Cs3NaAg2H6 in P-3m1
functional: DFT-r2SCAN
shortest Ag–H bond length: 1.79 angstrom
shortest Na–H bond length: 2.52 angstrom
shortest Cs–H bond length: 3.03 angstrom

Ca3In5Br12 in P-62m
functional: r2SCAN+rVV10
shortest Ca–Br bond length: 2.86 angstrom
shortest In–Br bond length: 3.14 angstrom

La2Ag3Zn4In in P-4m2
functional: DFT-r2SCAN
shortest Ag–Zn bond length: 2.56 angstrom
shortest Zn–In bond length: 2.70 angstrom
shortest La–Ag bond length: 3.36 angstrom

FePd12Pt3 in P4/mmm
functional: DFT-r2SCAN
shortest Fe–Pd bond length: 2.70 angstrom
d_NN(Pd–Pd): 2.70 angstrom
shortest Pd–Pt bond length: 2.76 angstrom

La12Ru6Bi in Im-3
functional: DFT-r2SCAN
shortest La–Ru bond length: 2.63 angstrom
shortest La–Bi bond length: 3.82 angstrom

CaPt2Zn3 in P6/mmm
functional: DFT-r2SCAN
shortest Pt–Zn bond length: 2.59 angstrom
shortest Ca–Pt bond length: 3.11 angstrom

ZrTi2Ge in Cmcm
functional: DFT-r2SCAN
shortest Ti–Ge bond length: 2.62 angstrom
shortest Zr–Ge bond length: 2.81 angstrom

K2FeIO6 in Fm-3m
functional: DFT-r2SCAN
shortest I–O bond length: 1.89 angstrom
shortest Fe–O bond length: 2.03 angstrom
shortest K–O bond length: 2.77 angstrom